Calculated properties

SrHgPBr (Pmm2, no. 25) / revPBE+D3(BJ) / lowest zone-centre optic mode frequency (negative when imaginary) 45.91 1/cm
YAlSi<sub>2</sub>O<sub>7</sub> (C2, no. 5) / PBEsol / lowest zone-centre optic mode frequency (negative when imaginary) 109.7 1/cm
CsPbIClBr (Pmmm, no. 47) / PBEsol / lowest zone-centre optic mode frequency (negative when imaginary) -35.44 1/cm
TaNb3P4 (Pmm2) / r2SCAN / lowest zone-centre optic mode frequency (negative when imaginary) 86.81 1/cm